crystal	space group	system	theory	remark	avg. Fermi velocity vF [10⁵ m/s]
Ni3Al	Fm-3m	-	DFT-PBEsol	-	2.952
WAs2	I4/mmm	-	PBE+D3(BJ)	doubtful	5.398
SnAsGe2	Pmm2	at 4 GPa	DFT (LDA)	-	9.975
L12 Pd3Sn	Pm-3m	on the lattice of Pd3Ga	LAK	-	3.815
GaInNSb	R3m	-	revTPSS	doubtful	4.441
AgMo	P21/m	-	DFT-PBEsol	doubtful	4.728
GeNiW	I4mm	-	DFT-PBE	-	2.992
BrMn2N	P3m1	at the lattice parameters of Co2NBr	AM05	doubtful	2.003